| formula | space group | case | theory | remark | result | measured |
|---|---|---|---|---|---|---|
| Bi₃Mn₂Sb₃O₁₄ | R3̄m | (112̄0) face, top layer a half-occupied layer of Bi₂Sb₂, then 2 O, from the bulk band edges | HSE06 | - | ionization energy 5.30 eV | - |
| monoclinic ZrO₂ | P2₁/c | nearest-neighbor F_{O}–F_{O} pair | HSE06 | another spin is within 0.1 eV | total magnetic moment in charge state 0 0 μ_B | - |
| MgCdTeSe | R3m | (10-14) surface, ending in Mg over Se, from the bulk band edges | HSE06 | - | ionization energy 5.50 eV | - |
| Nb₃Sb₂Te₅ | I4̄3m | N_{Te} center, Wyckoff 12d, x = 0.25, y = 0.5, z = 0, optimal growth conditions for forming this defect | r2SCAN with HSE06 band edges | further charges may be stable | defect formation energy with EF halfway between the VBM and CBM 4.44 eV | - |
| Ag₂InAlSe₄ | I4̄ | N_{Se} center | DD-RSH-CAM | - | acceptor ionization energy (0/−) 0.57 eV; charge-state transition level (0/−) under the CBM 1.53 eV | - |
| tungstenite (WS₂) | P6₃/mmc | nearest-neighbor Re_{W}–V_{W} pair | HSE06 | - | acceptor ionization energy (0/−) 0.13 eV; charge-state transition level (0/−) under the CBM 1.37 eV; charge-state transition level (−/2−) referenced to the VBM 0.92 eV; charge-state transition level (−/2−) under the CBM 0.59 eV | - |
| CaMg2Sb2 | P-3m1 | (10-11) surface, ending in Mg over Sb, from the bulk band edges | HSE06 | - | ionization energy 3.92 eV | - |
| Zr₃TiZn₈ | R3m | (101̄1) face, top layer Zn, then Zr, 3 Zn, Zr, Zn and Ti and, on the other side, top layer Zr, then 3 Zn and Ti | r2SCAN | - | surface energy γ̄ (mean of top and bottom surfaces) 1.69 J m-2; tensile surface stress averaged over both faces and all in-plane directions 1.3 N/m | - |
| Mo2GaC MAX phase | P63/mmc | (10-11) surface, ending in Ga over Mo and C | r2SCAN | - | workfunction 4.23 eV | - |
| β-Y(BH₄)₃ | - | V_{H} center | r2SCAN with HSE06 band edges | - | no. of unpaired electrons for defect charge +1 0.00; no. of unpaired electrons for defect charge 0 1; no. of unpaired electrons for defect charge -1 0.00 | - |
| MgInAlTe₄ | I4̄ | Sn_{In} center | r2SCAN+rVV10 with HSE06 band edges | - | full width at half maximum of the emission band at room temperature for hole capture at charge 0 0.29 eV | - |
| monoclinic HfO2 | P21/c | S on O's site next to Sc on Hf's site | HSE06 | the host may rearrange around S_O–Sc_Hf(+7); S_O–Sc_Hf(+7) may not be converged; S_O(+8) may not be converged; a level of S_O–Sc_Hf may be missing | pair binding energy (positive = bound) for S_{O}•••••••• + Sc_{Hf}′ ⇌ (S_{O}–Sc_{Hf})••••••• 2.37 eV | - |
| B-Ta2O5 | C2/c | interstitial Ar | HSE06 | - | charge-state transition level (3+/2+) referenced to the VBM 1.59 eV; charge-state transition level (3+/2+) under the CBM 3.11 eV; charge-state transition level (2+/0) referenced to the VBM 1.67 eV; charge-state transition level (2+/0) under the CBM 3.04 eV | - |
| Sn | Fm-3m | (100) surface, ending in Sn over Sn | r2SCAN | - | workfunction 4.19 eV | Sn (I41/amd): work function = 4.4 eV ((100) face) |
| Rb₃Mn₂Cl₇ | I4/mmm | (001) face, top layer Cl, then Rb | r2SCAN+U+rVV10 | - | specific surface energy 0.17 J m-2 | - |
| KNaTe | Pnma | V_{Te} center, at the chemical potential limit most favorable to the defect | r2SCAN+rVV10 with HSE06 band edges | further charges may be stable | ΔEf(q = +2) with the Fermi energy at the VBM -2.40 eV; ΔEf(q = +1) with the Fermi energy at the VBM -1.34 eV; ΔEf(q = 0) with the Fermi energy at the VBM 0.76 eV | - |
| Pd2ZrIn | Fm-3m | neutral Zr vacancy, Zr-rich | r2SCAN | - | formation energy before relaxation 2.76 eV; net moment change 0.0 μ_B | - |
| Ba₃Al₂Se₆ | C2/c | (001) face, top layer Ba, then Se | r2SCAN+rVV10 | - | specific surface energy 0.61 J m-2 | - |
| beta-Si₃N₄ | P6₃/m | nearest-neighbor Mg_{Si}–Ti_{Si} pair | HSE06 | some electrons of Mg_Si–Ti_Si(-3) may be the host's own | charge-state transition level (2−/3−) referenced to the VBM 4.98 eV; charge-state transition level (2−/3−) under the CBM 0.80 eV | - |
| Cu₂HgIn₂S₅ | Cm | (001) face, top layer a half-occupied layer of Cu, then S | r2SCAN | - | surface energy γ̄ (mean of top and bottom surfaces) 0.46 J m-2; tensile surface stress averaged over both faces and all in-plane directions 0.3 N/m | - |
| ErMgPd | P6̄2m | (101̄0) face, top layer Er, then Pd | r2SCAN | - | specific surface energy 1.24 J m-2 | - |
| beta-Li₃PO₄ | Pmn2₁ | Ca_{Li} center, site at 0 0.16 0, multiplicity 2, Wyckoff letter a | r2SCAN with HSE06 band edges | - | charge-state transition level (+/−) referenced to the VBM 6.58 eV; charge-state transition level (+/−) under the CBM 1.43 eV | - |
| Nb₂Cr₂C₃ | C2/m | (100) face, top layer a half-occupied layer of C, then Nb | r2SCAN | - | mean in-plane tensile surface stress -0.1 N/m | - |
| Ba₄Zr₃TiO₁₂ | P4/mmm | (100) face, top layer Ba₄O₄, then Zr₃TiO₈, from the bulk band edges | HSE06 | - | electron affinity (EA) 1.02 eV | - |